First-principles data

compound; symmetry; system; functional; net magnetization [Bohr magnetons per atom]
W₂MoVTe₈; P3m1; -0.75% biaxial strain in the (0001) plane; r2SCAN+rVV10; 0.08